Q: What does GGA-PBE give for Zr3B4S (space group P-6m2)?
A: The net spin moment is 0.00 Bohr magnetons per atom.

Q: What does HSE give for ReLaRa₂O₆ (space group Fm3̄m)?
A: The enthalpy of formation is -2.57 eV per atom.

Task: estimate the r2SCAN+rVV10 result for Cu₅Se₂S₁₀ (space group P2/m).
Answer: net spin moment 0.00 Bohr magnetons per atom

Q: What does r²SCAN give for CmTa₄C₅ (space group R3̄m)?
A: The average volume per atom is 12.0 Å³/atom.

Task: estimate the r2SCAN+rVV10 result for Tl2BaSnS4 (space group P21212).
Answer: net spin moment 0.00 Bohr magnetons per atom

Q: What does GGA-PBE give for Mo₂TaB₂ (space group Pmmn) (no spin)?
A: The average volume per atom is 11.9 Å³/atom.

Q: What does r2SCAN+rVV10 give for Zn₂As₂O₇ (space group C2/m)?
A: The bulk modulus K is 128 GPa.

Q: What does r²SCAN give for ZnGdCsTe₃ (space group Cmcm)?
A: The maximum local moment m_max is 7.02 μB, the magnetization is 0.00 T and the E(lowest non-FM order) − E(FM) is -1 meV per magnetic atom.

Q: What does r²SCAN give for RbNaGa2H4 (space group P21/m)?
A: The calculated E_g (direct) is 1.35 eV.

Task: estimate the r²SCAN result for CrNiLa₂O₆ (space group P2₁/c).
Answer: maximum local moment m_max 1.74 μB, magnetization 0.40 T and E(lowest non-FM order) − E(FM) 5 meV per magnetic atom

Q: What does r2SCAN+U give for MnZnO₂ (space group I4̄2d)?
A: The calculated bandgap energy is 1.17 eV.

Q: What does r²SCAN give for HgBi₂F₈ (space group C2/m)?
A: The average volume per atom is 13.8 Å³/atom.